Formula	Symmetry	Theory	Result
Sc4RuIr3	Im-3m	PBEsol	average DOS within approximately ±0.4 eV of the Fermi level 0.308 states/eV per atom; Hill shear modulus 85.51 GPa; modulus of elasticity (Hill average) 221.3 GPa; largest normal-mode wavenumber at the simulation cell's Brillouin-zone center 293.8 1/cm; ΔH_mix relative to ScIr (Pm-3m) and ScRu (Pm-3m) -39.00 meV per atom; νH 0.294
tetragonal Al2Cu2Pd2TiHf	P-4m2, No. 115	PET-MAD-S 1.6 (machine-learned potential)	elastic modulus C44 69.65 GPa; νH 0.346; longitudinal wave velocity of the polycrystalline aggregate 4.958 km/s; vt (polycrystal) 2.408 km/s; θD from the mean sound velocity 327.6 K